Computed values

| Formula | Symmetry | Functional | Result | observed |
|---|---|---|---|---|
| MgZnO2 | R-3m | HSE06 hybrid DFT | electronic permittivity 3.58; refractive index 1.89; birefringence 0.015; reflectance below the gap 0.095; electronic polarisability 4.20 Å³ per formula unit | - |
| SrLa2Fe2O7 | I4mm | r2SCAN+U and HSE06 | electronic permittivity 4.88; ionic permittivity 67.5; refractive index 2.21; birefringence 0.009; reflectance below the gap 0.142; electronic polarisability 20.9 Å³ per formula unit | - |
| SrCrF4 | I4/mcm | HSE06 hybrid DFT | electronic permittivity 2.24; refractive index 1.50; birefringence 0.005; reflectance below the gap 0.040; electronic polarisability 6.15 Å³ per formula unit | - |
| beta-NaFeO2-type lithium indium diselenide | - | HSE06 hybrid DFT | electronic permittivity 5.18; refractive index 2.28; birefringence 0.044; reflectance below the gap 0.152; electronic polarisability 14.4 Å³ per formula unit | refractive index 2.2913 (single crystal, at 2000 nm, middle principal value, as-grown crystal, n_Y) |
| Zr2Ru3Sb2 | R3m | HSE06 hybrid DFT | electronic permittivity 20.3; refractive index 4.50; birefringence 0.087; reflectance below the gap 0.405; electronic polarisability 26.6 Å³ per formula unit | - |
| C4H5LiO2 | C2/c | HSE06 hybrid DFT | electronic permittivity 2.48; refractive index 1.58; birefringence 0.271; reflectance below the gap 0.050; electronic polarisability 8.63 Å³ per formula unit | - |
| KPrF4 | Pnma | HSE06 hybrid DFT | electronic permittivity 2.25; refractive index 1.50; birefringence 0.028; reflectance below the gap 0.040; electronic polarisability 6.46 Å³ per formula unit | - |
| half-Heusler HfRhBi | - | r2SCAN meta-GGA | electronic permittivity 18.5; ionic permittivity 6.36; refractive index 4.30; birefringence 0.000; reflectance below the gap 0.387; electronic polarisability 13.2 Å³ per formula unit | - |
| vanadium dioxide | C2/c | r2SCAN+U and HSE06 | electronic permittivity 5.55; ionic permittivity 24.5; refractive index 2.36; birefringence 0.090; reflectance below the gap 0.163; electronic polarisability 4.88 Å³ per formula unit | VO2 (P21/c): electronic permittivity 9.7, refractive index 2.76 (at 3400 nm) |
| B20 osmium monosilicide | - | r2SCAN meta-GGA | electronic permittivity 21.0; ionic permittivity 12.0; refractive index 4.58; birefringence 0.000; reflectance below the gap 0.412; electronic polarisability 5.59 Å³ per formula unit | - |
| InAlTeO6 | P-31c | HSE06 hybrid DFT | electronic permittivity 3.62; refractive index 1.90; birefringence 0.064; reflectance below the gap 0.097; electronic polarisability 11.1 Å³ per formula unit | - |
| BaZrTeO6 | P-31c | r2SCAN meta-GGA | electronic permittivity 3.38; ionic permittivity 8.16; refractive index 1.84; birefringence 0.192; reflectance below the gap 0.087; electronic polarisability 15.4 Å³ per formula unit | - |